Simulation summary

Q: What does B3LYP-D4/C-PCM with 12 explicit outer waters give for Pb(C2H5O7P2)(H2O)3⁻ (aq) (roughly square pyramidal, singlet, ligand bound by 2 phosphoryl O, protonated at alcohol O and phosphoryl O; ligand, in any protonation state: 1-hydroxyethane-1,1-diphosphonate)?
A: The ⟨r(Pb–O_phosphoryl)⟩ is 2.412 angstrom, the ⟨r(Pb–OH2)⟩ is 2.687 angstrom, the H-bond count with outer waters (solute as donor) is 5 and the number of HOH···solute hydrogen bonds from the outer waters is 9.

Q: What does BEEF-vdW on rev-vdW-DF2 geometries give for an ordered monolayer of the silanetriol C11H27NO3Si (O-H* + R-Si(OH)3 → O-Si(OH)2R* + H2O, R = 11-aminoundecyl) on OH/NH-terminated β-Si3N4(0001) (6.0 and 6.0 nm⁻², respectively) (remark: this kind of calculation missed its lab check; the silanes aren't cross-linked)?
A: The optimal packing density in terms of energy per molecule, comparing 2 and 4 is 2.00 molecules/nm².

Task: estimate the transition-state theory on HSE06-D3(BJ)//r2SCAN+rVV10 result for the reaction O-Si(SiCl3)Cl2* + H2 → O-SiH(SiCl3)Cl* + HCl (co-reactant's ligand exchange; following O-H* + Si2Cl6 → O-Si(SiCl3)Cl2* + HCl; the grafted Si is bonded to one O of the surface; SiCl3 = trichlorosilyl) on α-cristobalite SiO2(101) surface with 4.9 single silanol groups/nm² (1.63 nm² supercell) (remark: r2SCAN+rVV10 missed its lab check on barriers).
Answer: log10 of the pseudo-first-order rate constant (s⁻¹) for reaction of a free site with the gas at 1 Torr and 100 °C -22.6, log10 of the pseudo-first-order rate constant (s⁻¹) for reaction of a free site with the gas at 1 Torr and 200 °C -17.0, log10 of the pseudo-first-order rate constant (s⁻¹) for reaction of a free site with the gas at 1 Torr and 300 °C -13.3 and log10 of the pseudo-first-order rate constant (s⁻¹) for reaction of a free site with the gas at 1 Torr and 400 °C -10.8

Task: estimate the optB88-vdW on rev-vdW-DF2 geometries result for an ordered monolayer of the alkyne C20H38 (R-C≡CH → RCC* + ½ H2, R = octadecyl) on clean (100) facet of TiN (4.48 molecules per square nanometre, with 2 in the computational cell) (remark: not checked against measurements).
Answer: average reaction energy per adsorbate (uncoated surface and gas as reference, negative = favourable) -2.52 eV

Task: estimate the HSE06 on r2SCAN geometries result for Si3Ge in the P-4m2 structure with 6.25% substitution of Ge by Mg (7.5×10²⁰ cm⁻³) (atomically ordered alloy, neutral dopants on a regular lattice, r2SCAN cell of the dopant-free crystal, SOC off) (remark: not checked against measurements; its carriers are neither clearly free nor bound; the valence band edge is ill-defined).
Answer: calculated centre of gravity of the majority-spin impurity band in the band gap above the top of the valence band 0.12 eV, calculated E_bottom(in-gap impurity band, majority spin) − EV -0.06 eV, calculated in-gap IB maximum, E_max − Ev (majority spin) 0.27 eV, in-gap impurity band filling (majority spin) 52 %, Mg contribution to the majority-spin impurity band in the band gap 4 % and proportion of the impurity-induced majority-spin gap states on the magnesium atom's nearest neighbours 25 %

Task: estimate the rev-vdW-DF2 result for an ordered monolayer of the aminosilane C12H29NSi (O-H* + R-SiMe2(NMe2) → O-SiMe2R* + HNMe2, R = octyl) on Si(111), with one OH on each top Si atom (2.23 molecules per square nanometre, with 2 in the computational cell) (remark: not checked against measurements).
Answer: average reaction energy per adsorbate (uncoated surface and gas as reference, negative = favourable) -1.25 eV and energy change per unit area on reaction of the gas with the uncoated surface (negative if energy is released) -2.8 eV/nm²

Q: What does HSE06 give for a fluorine-on-oxygen substitution adjacent to an oxygen vacancy (F(O)–V(O)) in cubic Y2O3 (charge 0, spin 1/2, about C1 symmetry, nucleus: Y with 5 O at 2.27 to 2.32 Å, 4.05 Å from the atom with the most spin) (remark: hardly checked against measurements for such a metal; the orbital term is left out, and may be large; the isotropic part lacks core polarization)?
A: The ⁸⁹Y hyperfine A-tensor eigenvalue of smallest magnitude is -38.5 MHz, the intermediate-magnitude principal value of the ⁸⁹Y hyperfine tensor is -40.2 MHz and the ⁸⁹Y HFC principal value (largest in magnitude) is -46.6 MHz.

Q: What does binary-encounter-Bethe (BEB) theory on Hartree-Fock orbitals with an ωB97M-V threshold give for gaseous CrOF4 (name: tetrafluorooxochromium) (remark: not checked against measurements; its ionization threshold is unsure)?
A: The Maxwellian electron-impact ionization rate coefficient at Te = 2 eV is 7.3e-18 m³/s, the Maxwellian electron-impact ionization rate coefficient at Te = 3 eV is 1.6e-16 m³/s, the Maxwellian electron-impact ionization rate coefficient at Te = 5 eV is 2.4e-15 m³/s and the Maxwellian electron-impact ionization rate coefficient at Te = 10 eV is 2.4e-14 m³/s.

Task: estimate the ωB97M-V/SMD//B3LYP-D4 result for the intermediate in the aqueous cleavage of the Si-O bond of Si(CH=CH2)(CH3)2-OSiH3 (a cluster model of a silylated oxide or low-k film) by HF (3 further explicit waters, etchant at 1 mol/L, associative path; at this point: adduct).
Answer: bond order (Wiberg) of the Si–O linkage to the departing fragment 0.47, IAO-derived charge of the silicon center 1.51 e, partial charge on the leaving oxygen from intrinsic atomic orbital analysis -1.01 e and Si-F Wiberg bond order (new bond) 0.32

Q: What does ωB97M-V//ωB97X-D3(BJ) give for the gas-phase dissociation NbF5(thf)⁺ (in loosely held pieces) → NbF4(thf) + F⁺ (thf: tetrahydrofuran) (remark: not checked against measurements)?
A: The D(0 K) is 12.71 eV.

Task: estimate the HSE06 on r2SCAN geometries result for diamond (Fd-3m) with Sb_C defects at a concentration of 5.5×10²¹ cm⁻³ (site fraction 3.12%) (periodic dopants in the neutral charge state, lattice vectors of the r2SCAN-relaxed undoped host, spin-orbit effects omitted) (remark: this method missed its lab check).
Answer: calculated band-gap change ΔEg for jellium electron doping of the pure host to the same carrier concentration -0.117 eV, m*_opt (undoped host + jellium, same electron concentration) 0.455 m_e and bare plasma frequency ωp of the dopant-free host with equally many electrons in jellium 4.10 eV

Task: estimate the HSE06 result for a platinum interstitial (Pt(i)) in CaF2 [Fm-3m, #225] (remark: a lower state may be missing; the guest may have taken a host atom's site; a further charge may be stable; the carriers may be the host's own; a charge may not be stable; this method missed its lab check).
Answer: highest stable charge state 4 e

Q: What does r2SCAN+rVV10 give for Ce-doped antipolar orthorhombic Pbca ZrO2 with 12.5% of the cation sites occupied by Ce (epitaxially strained to the (111) plane of the polar phase at 0% biaxial strain, in its own lowest-energy orientation, single Zr28Ce4O64 SQS)?
A: The cell volume per cation is 34.74 Å3 and the mean of the two in-plane normal stresses (positive in tension) is 1.2 GPa.

Task: estimate the B3LYP-D4/C-PCM result for the second TS in the aqueous In-N bond-breaking reaction between HF and the InCl2(H2O)-NHIn(OH)2(H2O) cluster model of InN (3 further explicit waters, etchant at 1 mol/L, a path on which the metal first binds the new group; at this point: In-N breaks and H transfer).
Answer: distance between the central In and the leaving N 2.886 angstrom and imaginary frequency (absolute value) 171 1/cm

Task: estimate the harmonic transition-state theory on RPBE//rev-vdW-DF2 result for the reaction Ni(EtCp)2* → Ni(cyclo[C(CHCH3)CHCHCHCH])(EtCp)* + H* on Al/Ni-terminated NiAl(110) precovered with 2.4 (EtCp) per nm² (1.64 nm² cell) (remark: the barrier may be too high, as the path starts above the reactants' lowest state; the layer rearranges into a higher form than its reference, and a lower one may exist; the search may have missed a lower arrangement of the layer; may be too fast, as any rise to the separated fragments isn't counted).
Answer: log10 γ (reaction probability per gas-phase collision with the surface, no blocking by the layer, 300 °C) -35.7

Q: What does rev-vdW-DF2 give for the reaction Al(CH3)F* → Al(CH3)* + F* on Al-terminated Ni2Al3(10-11) (remark: this method missed its lab check)?
A: The energy barrier for the surface reaction from the adsorbed initial state is 0.37 eV.

Task: estimate the r²SCAN result for an extra Si atom in amorphous Ru80P20 (relaxed from the largest voids, mean over sites) (remark: this method missed its lab check; a learned potential made the glass; some hops end in hardly any well; other atoms move most in some hops; single hops understate the barrier to diffusion).
Answer: single-hop diffusion barrier, easiest hop 0.83 eV

Q: What does r²SCAN give for an O atom (bonded to 1 Ga and 2 Zn; to 1 Ga and 3 Zn without the defect; 3.19 Å from the defect) at interstitial H (charge -1; as a hydroxyl; nearest metals Ga at 2.4 Å, Zn at 2.5 Å, Zn at 3.1 Å, Ga at 3.1 Å and Zn at 3.2 Å) in amorphous oxide of Ga and Zn in the atomic ratio 2:1 (remark: not checked against measurements; a learned potential made the glass; it may ionize in a larger cell; metals trap two of the electrons; without the cell's charged background, about 0.2 eV higher per unit of positive charge; with the core hole its sign may differ)?
A: The initial-state O 1s binding energy relative to the average for oxygen in the defect-free film is -0.96 eV and the ΔEB(O 1s, initial state) with respect to the same site in the defect-free cell is -0.79 eV.

Task: estimate the rev-vdW-DF2//r2SCAN+rVV10 result for AlEt3 adsorbed on bare monoclinic HfO2(001) (intact molecule, surface coverage 0.95 nm^-2) (remark: not checked against measurements; counts from the monomer, though the vapour can be largely dimers; the surface is metastable, as it has a lower form; at best metastable, as a reacted form is lower in r2SCAN+rVV10).
Answer: Ead (negative values indicate attraction to the surface) -2.21 eV

Task: estimate the binary-encounter-Bethe (BEB) theory on Hartree-Fock orbitals with an ωB97M-V threshold result for gaseous YCl3(PMe3) (name: trichloro(trimethylphosphine)yttrium) (remark: not checked against measurements).
Answer: Maxwellian electron-impact ionization rate coefficient at Te = 2 eV 4.6e-16 m³/s, Maxwellian electron-impact ionization rate coefficient at Te = 3 eV 4.4e-15 m³/s, Maxwellian electron-impact ionization rate coefficient at Te = 5 eV 3.2e-14 m³/s and Maxwellian electron-impact ionization rate coefficient at Te = 10 eV 1.7e-13 m³/s

Task: estimate the rev-vdW-DF2 result for Co(tmeda)Cl adsorbed on Co/Si-terminated CoSi2(110) (tmeda: tetramethylethylenediamine) (remark: this method missed its lab check; some starts fell apart, so it may be short-lived).
Answer: formation energy E_f with respect to solid cobalt and gaseous CH4, NH3, HCl and H2 3.15 eV

Task: estimate the r2SCAN ΔSCF on r2SCAN+rVV10 geometries result for an O atom (in CO; bonded to C) of the adsorbed product of the step CCTBA → CO* + C11H10Co2O5* (CCTBA dissociates at its Co-C bond) on bare (111)-oriented platinum surface (surface coverage 0.94 nm⁻²) (remark: not checked against measurements; the program warned about the relaxation's electronic state; the product may have lower forms).
Answer: ΔEB(O 1s) + Φ(adsorbate-free surface), relative to gaseous Co2(CO)6(HC≡CtBu), O bonded to C -3.38 eV, initial-state part of the O 1s shift (relative to O bonded to C in gaseous CCTBA, after adding the adsorbate-free surface's work function) -0.51 eV and final-state (screening) part of the O 1s shift (relative to O bonded to C in gaseous CCTBA, after adding the adsorbate-free surface's work function) -2.87 eV

Q: What does r2SCAN+rVV10 give for one Br atom on free-standing graphene with a divacancy rebuilt as three pentagons and three heptagons (at the penetration transition state) (remark: bonds of the sheet break open)?
A: The out-of-plane distance from the sheet's midplane is 0.08 angstrom, the Br Bader charge is 0.56 e, the local magnetic moment of Br (PAW sphere) is 0.02 Bohr magnetons, the shortest distance between the guest Br and the C atoms of the sheet is 1.91 angstrom, the maximum atomic displacement Δr_max within the membrane is 1.09 angstrom and the net spin magnetisation is 1 Bohr magnetons.

Task: estimate the HSE06 result for interstitial H near the Al2SiO5/GaN(0001) interface (2.5 Å into the amorphous Al2SiO5 from interface 1, the Ga face, (0001), of GaN against Al2SiO5, bonded to 1 O at charge +1, bonded to 1 Al + 1 Si at charge -1) (remark: one site in one model).
Answer: total spin magnetization in charge state 0 1 Bohr magnetons, q_IAO(H), charge state 0 0.04 e and largest atomic Hirshfeld spin population, on H, charge state 0 0.55 Bohr magnetons